crystal, space group, system, functional, remark, result
amorphous SiO2 with 4.1 OH per nm², -, "reaction O-H* + MoOCl4 → O-MoOCl3* + HCl, 1.45 nm² cell, gas at 10 Pa", transition-state theory on r²SCAN+rVV10, this method missed its lab check on sticking probabilities; one patch of a glass that a learned potential made; the slab has a lower form, "Arrhenius activation energy at 250 °C, relative to the adsorbed state 0.40 eV; log₁₀ of the Arrhenius prefactor for the surface reaction starting from the adsorbed state, in s⁻¹, at 250 °C 12.3; log k (base 10, k in s⁻¹) for the surface reaction from the adsorbed state at 250 °C 8.4; log10 of the rate constant of the reverse reaction in s⁻¹ at 250 °C 11.7; log10 of the fraction of impinging molecules that react at 250 °C -1.2"
low-density amorphous InGaZnO4 (5.53 g/cm³), -, "Zn atom (neighbours O at 1.90, 1.99, 2.01 and 2.06 Å; nearest metal Ga at 2.73 Å; 2.07 Å from the defect) at an O vacancy (charge +2; the missing O was bonded to 1 In and 3 Zn; nearest metals Zn at 2.1 Å, In at 2.2 Å, Zn at 2.7 Å, Zn at 2.8 Å and Ga at 3.3 Å)", LAK ΔSCF on r²SCAN geometries, "not checked against measurements; a learned potential made the glass; without the cell's charged background, about 0.2 eV higher per unit of positive charge", Zn 2p core-level shift (CLS) from the mean Zn binding energy in the pristine film 0.57 eV
yttrium-doped wurtzite GaN (8.33% of cation sites), -, "(0001) film, -3% biaxial strain, one Ga44Y4N48 SQS", LDA, not checked against measurements, "ε11^S (static, ⊥ c) 9.76; low-frequency dielectric constant for E ∥ c, clamped cell 11.12"
HfZrO4, Cmmm, "C on O's site, on the 4g site with 1 Hf + 2 Zr neighbours at a mean 2.10 Å, with the pure elements as reservoirs", r²SCAN with HSE06 band edges, not checked against measurements, defect formation energy at mid-gap 8.84 eV; most stable charge state with the Fermi level at midgap 3 e
substitutional N at the O site in a-InGaZnO with In:Ga:Zn = 1:1:2, -, "on a host O site, original nearest neighbours Zn (1.97 Å), Zn (2.07 Å), In (2.13 Å) and In (2.29 Å)", HSE06, "a learned potential made the glass; not checked against measurements, and a related check on crystals missed; one site in one model", (+1/-1) CTL above the VBM 1.36 eV
"Si(100)-(2×1), with one OH and one H on each dimer, and every OH on the same side of the row", -, "reaction O-H* + O-HfCl3* → (O)2HfCl2* + HCl (later ligand exchange; following O-H* + HfCl4 → O-HfCl3* + HCl; the grafted Hf is bonded to one O and one OH of the surface), 1.18 nm² cell", RPBE//r²SCAN+rVV10, not checked against measurements, "net reaction energy to the desorbed, separated products 0.36 eV; reaction energy to the adsorbed products, before desorption 0.44 eV; desorption energy E_des (gaseous product) -0.08 eV"
cyclo[C(CH2CH3)CH2CH2CH2CH2]* → cyclo[C(CH2CH3)CH2CH2CH2CH]* + H* on Al/Ir-terminated IrAl(110), -, -, optB88-vdW//rev-vdW-DF2, the same calculation in rev-vdW-DF2 missed its lab check, energy barrier for the surface reaction from the adsorbed initial state 0.59 eV
a 3-layer stack of BN in Ab Bc Ab stacking, -, "sites lettered from the bottom, anions in capitals, doped by two symmetric gates, carriers at 300 K, atoms held fixed, steps are vacuum above minus below, each extrapolated to the plane midway between the outermost atoms", rev-vdW-DF2 with spin-orbit coupling, the same calculation in r2SCAN+rVV10 missed its lab check, Δφ (3×10¹³ holes/cm²) 0.0 mV; Δφ (1×10¹³ holes/cm²) 0.0 mV; Δφ (0.3×10¹³ holes/cm²) 0.0 mV; Δφ at zero carrier concentration 0.0 mV